Task: estimate the r2SCAN-L result for the (110) surface of Sc3Ru2Cu [P4/mmm] (9.1 Å film) (remark: doubtful: it includes the strain energy of another functional's geometry).
Answer: surface energy 1.75 J/m2

Q: What does HISS give for a (110)-oriented HfZr₃CN₃ surface [P4mm] (4.6-Å-thick slab) (remark: doubtful: it includes the strain energy of another functional's geometry)?
A: The surface energy is 1.77 J/m2.

Task: estimate the r2SCAN meta-GGA result for a (11-20)-oriented Mg₄Pt₂GaSi surface [P-6m2] (6.5-Å-thick slab).
Answer: surface energy 1.21 J/m2

Task: estimate the r2SCAN meta-GGA result for a (001)-oriented SrCuSn₂ surface [Cmcm] (9.0-Å-thick slab).
Answer: surface energy 0.72 J/m2

Task: estimate the GGA-PBEsol result for a (10-10)-oriented Sr₂Ni₃ surface [P-3m1] (10.5-Å-thick slab) (remark: doubtful: the cells may be in different spin or electronic states, so their differences needn't come from the stated change).
Answer: surface energy 1.22 J/m2

Q: What does HSE06 hybrid DFT give for the (100) surface of FePdNi3 [P-1] (8.2 Å film) (remark: doubtful: it includes the strain energy of another functional's geometry)?
A: The surface energy is 1.71 J/m2.

Q: What does PET-OMAD-S (machine-learned potential) give for a (110)-oriented CaAuBi surface [F-43m] (4.8-Å-thick slab)?
A: The surface energy is 0.67 J/m2.

Task: estimate the r2SCAN meta-GGA result for a (100)-oriented Ag₂CuInSe₄ surface [I-42m] (14.2-Å-thick slab).
Answer: surface energy 0.30 J/m2

Task: estimate the HSE06 hybrid DFT result for a (11-20)-oriented MgIn₆Sn₂ surface [P-3m1] (5.2-Å-thick slab) (remark: doubtful: it includes the strain energy of another functional's geometry).
Answer: surface energy 0.35 J/m2

Q: What does HSE06 hybrid DFT give for the (100) surface of Mn2CoAl2B2 [Cmmm] (4.3 Å film) (remark: doubtful: it includes the strain energy of another functional's geometry)?
A: The surface energy is 1.70 J/m2.

Q: What does r2SCAN meta-GGA give for a (110)-oriented TaCoAl₂ surface [P4/mmm] (6.0-Å-thick slab)?
A: The surface energy is 2.25 J/m2.

Task: estimate the PBEsol+SOC result for a (010)-oriented URuB₄ surface [Cmmm] (4.7-Å-thick slab) (remark: doubtful: it includes the strain energy of another functional's geometry).
Answer: surface energy 3.20 J/m2